Computed values

Within r2SCAN+rVV10, SiMe2(NMe2)2 adsorbed on bare α-Al2O3(0001) (undissociated, 0.73 molecules/nm²) (remark: at best metastable, as a reacted form is lower in r2SCAN+rVV10) is found to have a surface preparation energy (distortion to the adsorption geometry) of 1.09 eV, an E_def(adsorbate) of 1.18 eV, an adsorbate-surface interaction energy E_int at the adsorbed geometry of -4.78 eV and a nonlocal dispersion contribution to the adsorption energy of -0.71 eV.